Computed values

a (001)-oriented tetragonal Ge₃PtSr surface [I4mm] (top layer a half-occupied layer of Sr, then Ge) was studied in DFT (r2SCAN), where its electron work function equals 2.66 eV.
Within DFT (r2SCAN), a (210)-oriented orthorhombic As₂Hf surface [Pnma] (top layer Hf, then As) is found to have an electron work function of 4.60 eV.
The (0001) surface of BaCaAu2In2 [P-3m1] (ending in AuIn over Ca) was studied in DFT (r2SCAN), where its electron work function equals 4.18 eV.
a (103)-oriented tetragonal Co₂HfSi₂ surface [I4/mmm] (top layer Co, then Si) was studied in DFT (r2SCAN), where its electron work function equals 4.55 eV.
Within DFT (r2SCAN), a (100)-oriented tetragonal Ge₂Hf₃ surface [P4/mbm] (top layer Hf, then Ge) is found to have an electron work function of 3.36 eV.
a (001)-oriented orthorhombic AlLaZn₂ surface [Cmcm] (top layer Zn, then Zn) was studied in DFT (r2SCAN), where its electron work function equals 4.01 eV.
a (0001)-oriented rhombohedral Ga₂Li₃ surface [R3̄m] (top layer Li, then Li and Ga) was studied in DFT (r2SCAN), where its electron work function equals 2.89 eV.
Within DFT (r2SCAN), a (101̄1)-oriented hexagonal Ge₂IrMg₄Rh surface [P6̄m2] (top layer a half-occupied layer of Mg, then MgGe and Rh) is found to have an electron work function of 3.65 eV.
a (112̄0)-oriented hexagonal Al₉Ni₂Sr surface [P6/mmm] (top layer 2 Al, then SrNi₂Al₃) was studied in DFT (r2SCAN), where its electron work function equals 3.79 eV.
Within r2SCAN+rVV10, a (010)-oriented monoclinic Ba₂Se₄V surface [P2₁/m] (top layer Se, then Ba₂VSe₂) is found to have an electron work function of 4.29 eV.
Within DFT (r2SCAN), a (110)-oriented cubic GeV₇ surface [Pm3̄] (top layer 2 V, then 2 V and VGe) is found to have an electron work function of 3.89 eV.
Within r2SCAN+rVV10, a (111̄)-oriented monoclinic CdCu₂GeSe₂Te₂ surface [C2] (top layer CdTeSe, then Ge) is found to have an electron work function of 5.33 eV.
Within DFT (r2SCAN), a (111)-oriented cubic BaHg surface [Pm3̄m] (top layer a half-occupied layer of Hg, then Ba) is found to have an electron work function of 2.50 eV.
a (100)-oriented orthorhombic BiS₂Sc₄ surface [Cmcm] (top layer BiS2Sc4, then BiS2Sc4) was studied in DFT (r2SCAN), where its electron work function equals 3.23 eV.
Within DFT (r2SCAN), the (0001) surface of Sc6IrSb2 [P-62m] (ending in Sc3Ir over Sc3Sb2) is found to have an electron work function of 3.30 eV.
a (100)-oriented monoclinic Bi₄Ca₂HfSc surface [P2/m] (top layer Bi, then CaHf) was studied in r2SCAN+rVV10, where its electron work function equals 4.74 eV.
a (001)-oriented orthorhombic Mg₅Rh₆Y surface [Cmmm] (top layer 3 Mg, then 3 Rh) was studied in DFT (r2SCAN), where its electron work function equals 3.06 eV.
a (101̄1)-oriented rhombohedral C₂TaZr surface [R3̄m] (top layer C, then Ta) was studied in DFT (r2SCAN), where its electron work function equals 5.51 eV.
a (001)-oriented tetragonal LuSbZr surface [I4/mmm] (top layer Lu, then Sb) was studied in DFT (r2SCAN), where its electron work function equals 2.64 eV.
Within DFT (r2SCAN), a (001)-oriented tetragonal B₂CoIr₅Mg₂ surface [P4/mbm] (top layer 5 Ir, then Mg₂CoB₂) is found to have an electron work function of 4.84 eV.
Within r2SCAN+rVV10, a (100)-oriented monoclinic AgAuBaBi₂ surface [P2₁/m] (top layer Au, then Ba) is found to have an electron work function of 3.85 eV.
The (010) surface of ε-Ag3Sn [Pmmn] (ending in AgSn over 2 Ag) was studied in DFT (r2SCAN), where its electron work function equals 4.31 eV.
Within DFT (r2SCAN), a (101)-oriented tetragonal MnMoNb₆ surface [I4/mmm] (top layer a half-occupied layer of Nb, then Nb, Nb and Mo) is found to have an electron work function of 3.89 eV.
a (101)-oriented orthorhombic YZn₃ surface [Pnma] (top layer YZn, then Zn) was studied in DFT (r2SCAN), where its electron work function equals 3.60 eV.
a (011)-oriented orthorhombic NbReSi surface [Ima2] (top layer a half-occupied layer of Nb, then 2 Nb) was studied in DFT (r2SCAN), where its electron work function equals 4.01 eV.
Within DFT (r2SCAN), a (100)-oriented rock salt CZr surface (top layer CZr, then CZr) is found to have an electron work function of 4.10 eV. As measured, CZr (Fm-3m) has a work function of 3.8 eV.
a (101̄1)-oriented hexagonal Al₃Ba₅Ga₂Sn surface [P6̄m2] (top layer Ga, then Ba) was studied in DFT (r2SCAN), where its electron work function equals 2.39 eV.
Within DFT (r2SCAN), a (101̄4)-oriented rhombohedral LaNi₂Si surface [R3̄m] (top layer Ni, then LaSi) is found to have an electron work function of 3.25 eV.
The (100) surface of TaCo4Ga3 [I4/mmm] (ending in TaCo4Ga3 over TaCo4Ga3) was studied in DFT (r2SCAN), where its electron work function equals 4.65 eV.
Within DFT (r2SCAN), the (100) surface of YbSe2 [P4/nmm] (ending in half a plane of YbSe2 over YbSe2) is found to have an electron work function of 4.64 eV.
Within DFT (r2SCAN), a (001)-oriented tetragonal AgCuZn₂ surface [P4/mmm] (top layer Ag, then Zn) is found to have an electron work function of 4.26 eV.
The (001) surface of NiCu2Zn5 [I4/mmm] (ending in NiZn over 2 Zn) was studied in DFT (r2SCAN), where its electron work function equals 4.39 eV.